DFT results

r2SCAN+rVV10 run on rutile-phase TiO2 containing 1 Dy and 1 Ta in place of Ti atoms per 16 formula units, lowest-energy config. found, stress = 0, SG Cm, ideal rutile axes, a ≤ b (remark: not checked against measurements; the rutile cell can't hold a distortion that may lower it; functionals disagree on how polar it is; the cell is polar, so this may be a frozen ferroelectric's response; undoped rutile TiO2 comes out much too soft; includes local shifts around the defects) finished: ionic contribution to the polarization based on formal charges = 8.2 μC cm⁻²
r2SCAN meta-GGA run on amorphous In-Zn-O with In:Zn = 1:1, Zn atom (bonded to 5 O at 1.99 to 2.36 Å), non-defective cell, melt-quench realization 5 (remark: such values missed their lab check; a learned potential made the glass) finished: C_Q (e²qQ/h) of ⁶⁷Zn = 20.3 MHz, EFG asymmetry parameter η = 0.04